Computed values

Formula	Symmetry	Functional	Unit cell dimension a [angstrom]	Unit-cell parameter b [angstrom]	Cell parameter along the c axis [angstrom]	Mass per unit volume [g/cc]	avg. NN distance r_NN [angstrom]	Shortest Sn–neighbor distance in the first coordination shell [angstrom]
Cu4In3Sn	Pmm2	DFT-PBE	3.557	4.151	9.960	8.101	2.658	2.767